Ca3Rh7Ga2 (space group R-3m) | r2SCAN | absorption cross section per particle volume (C_abs/V) for a small sphere immersed in water, 400 to 700 nm 17 μm²/μm³ | absorption cross section per particle volume (C_abs/V) for a small sphere immersed in water, 700 to 1350 nm 3.2 μm²/μm³
YCoRhSi₂ (space group I4̄m2) | r2SCAN | absorption cross section per particle volume (C_abs/V) for a small sphere immersed in water, 400 to 700 nm 19 μm²/μm³ | absorption cross section per particle volume (C_abs/V) for a small sphere immersed in water, 700 to 1350 nm 5.6 μm²/μm³
Zr₄Co₄Si₇ (space group I4/mmm) | r2SCAN | absorption cross section per particle volume (C_abs/V) for a small sphere immersed in water, 400 to 700 nm 13 μm²/μm³ | absorption cross section per particle volume (C_abs/V) for a small sphere immersed in water, 700 to 1350 nm 6.1 μm²/μm³
Nd₃MnBi₅ (space group P6₃/mcm) | r²SCAN+rVV10 | absorption cross section per particle volume (C_abs/V) for a small sphere immersed in water, 400 to 700 nm 13 μm²/μm³ | absorption cross section per particle volume (C_abs/V) for a small sphere immersed in water, 700 to 1350 nm 5.1 μm²/μm³
ScTiNiIr (space group F-43m) | r2SCAN | absorption cross section per particle volume (C_abs/V) for a small sphere immersed in water, 400 to 700 nm 14 μm²/μm³ | absorption cross section per particle volume (C_abs/V) for a small sphere immersed in water, 700 to 1350 nm 6.0 μm²/μm³
ZrPdAl₂ (space group Cmcm) | r2SCAN | absorption cross section per particle volume (C_abs/V) for a small sphere immersed in water, 400 to 700 nm 15 μm²/μm³ | absorption cross section per particle volume (C_abs/V) for a small sphere immersed in water, 700 to 1350 nm 4.5 μm²/μm³
LaIrAsO (space group P4/nmm) | r2SCAN | absorption cross section per particle volume (C_abs/V) for a small sphere immersed in water, 400 to 700 nm 11 μm²/μm³ | absorption cross section per particle volume (C_abs/V) for a small sphere immersed in water, 700 to 1350 nm 6.5 μm²/μm³
La4BiNS2 (space group Cmcm) | r²SCAN+rVV10 | absorption cross section per particle volume (C_abs/V) for a small sphere immersed in water, 400 to 700 nm 12 μm²/μm³ | absorption cross section per particle volume (C_abs/V) for a small sphere immersed in water, 700 to 1350 nm 12 μm²/μm³
Zr₃AgN (space group Pm3̄m) | r2SCAN | absorption cross section per particle volume (C_abs/V) for a small sphere immersed in water, 400 to 700 nm 14 μm²/μm³ | absorption cross section per particle volume (C_abs/V) for a small sphere immersed in water, 700 to 1350 nm 5.4 μm²/μm³
BaAuZnSn₂ (space group I4̄m2) | r2SCAN | absorption cross section per particle volume (C_abs/V) for a small sphere immersed in water, 400 to 700 nm 14 μm²/μm³ | absorption cross section per particle volume (C_abs/V) for a small sphere immersed in water, 700 to 1350 nm 7.5 μm²/μm³
Ta₂WB₂ (space group P4/mbm) | r2SCAN | absorption cross section per particle volume (C_abs/V) for a small sphere immersed in water, 400 to 700 nm 11 μm²/μm³ | absorption cross section per particle volume (C_abs/V) for a small sphere immersed in water, 700 to 1350 nm 4.0 μm²/μm³
La₈AuSn₂ (space group C2/m) | r2SCAN | absorption cross section per particle volume (C_abs/V) for a small sphere immersed in water, 400 to 700 nm 18 μm²/μm³ | absorption cross section per particle volume (C_abs/V) for a small sphere immersed in water, 700 to 1350 nm 4.8 μm²/μm³
Ca₂Ni₄InGe₃ (space group P4̄m2) | r2SCAN | absorption cross section per particle volume (C_abs/V) for a small sphere immersed in water, 400 to 700 nm 28 μm²/μm³ | absorption cross section per particle volume (C_abs/V) for a small sphere immersed in water, 700 to 1350 nm 5.9 μm²/μm³
Y₃Ru₂Ga (space group P4/mmm) | r2SCAN | absorption cross section per particle volume (C_abs/V) for a small sphere immersed in water, 400 to 700 nm 16 μm²/μm³ | absorption cross section per particle volume (C_abs/V) for a small sphere immersed in water, 700 to 1350 nm 6.7 μm²/μm³
RhIrPt2 (space group Pmm2) | r2SCAN | absorption cross section per particle volume (C_abs/V) for a small sphere immersed in water, 400 to 700 nm 7.6 μm²/μm³ | absorption cross section per particle volume (C_abs/V) for a small sphere immersed in water, 700 to 1350 nm 1.5 μm²/μm³
Sr₂IrBiN (space group P4/mmm) | r²SCAN+rVV10 | absorption cross section per particle volume (C_abs/V) for a small sphere immersed in water, 400 to 700 nm 22 μm²/μm³ | absorption cross section per particle volume (C_abs/V) for a small sphere immersed in water, 700 to 1350 nm 6.8 μm²/μm³